Simulation summary

| Compound | Symmetry | System | Theory | Result |
|---|---|---|---|---|
| monoclinic La$_2$SnTe | C2/c | - | r2SCAN, from the elastic constants | longitudinal sound velocity v$_l$ (polycrystalline average) 3.78 km/s; v$_t$ (polycrystal) 2.15 km/s; θ$_D$ from the elastic constants C$_{ij}$ 210 K |
| Hf2CuGa3 | Cm | (010) surface | r2SCAN+rVV10 | surface energy per unit area 1.97 J/m^2 |